Calculated properties

RPBE//rev-vdW-DF2 gives an adlayer of acac on Al/Cu-terminated η2-CuAl(001) (axes b < c < a) (1.23 nm² cell, acac: acetylacetonate) (remark: not checked against measurements) an E_f/adsorbate (mean) at 0.8 per nm², gas references CH4, H2O and H2 of 4.68 eV, an E_f/adsorbate (mean) at 1.6 per nm², gas references CH4, H2O and H2 of 4.81 eV, an E_f/adsorbate (mean) at 2.4 per nm², gas references CH4, H2O and H2 of 4.89 eV, an E_f/adsorbate (mean) at 3.2 per nm², gas references CH4, H2O and H2 of 5.22 eV and an E_f/adsorbate (mean) at 4.1 per nm², gas references CH4, H2O and H2 of 5.94 eV.

optB88-vdW//rev-vdW-DF2 predicts that Rh(100) with an adlayer of C atoms (1.16 nm² cell) has a mean formation energy per adsorbate at 0.9 per nm², against CH4(g) and H2(g) of 0.75 eV, a mean formation energy per adsorbate at 3.4 per nm², against CH4(g) and H2(g) of 0.82 eV, a mean formation energy per adsorbate at 5.2 per nm², against CH4(g) and H2(g) of 0.95 eV, a mean formation energy per adsorbate at 6.9 per nm², against CH4(g) and H2(g) of 1.03 eV, a mean formation energy per adsorbate at 8.6 per nm², against CH4(g) and H2(g) of 1.20 eV and a mean formation energy per adsorbate at 10.3 per nm², against CH4(g) and H2(g) of 1.30 eV.

RPBE//rev-vdW-DF2 gives Al-terminated D023-ZrAl3(110) covered by a CN adlayer (1.47 nm² cell) (remark: not checked against measurements) an E_f/adsorbate (mean) at 0.7 per nm², gas references CH4, NH3 and H2 of 2.33 eV and an E_f/adsorbate (mean) at 2.7 per nm², gas references CH4, NH3 and H2 of 2.59 eV.